[DFT (r2SCAN)] BaCa2BN3 [P4/mmm]: average volume per atom = 17.6 Å3/atom